Computed values

Formula & Space group & Theory & Result \\
\hline
triclinic AlNaB₂O₅ & No. 1 & r²SCAN, of the electrons alone, at long wavelengths & birefringence 0.081; refractive index 1.577 \\
cubic AlPd₂Y & No. 225 & PBEsol & net magnetic moment 0.0 μB/atom \\
tetragonal GaLiPo₂ & No. 122 & r²SCAN+rVV10 & net magnetic moment 0.0 μB/atom \\
stannite CuZn2GaSe4 & I-42m & HSE06 & theoretical band gap 1.8 eV \\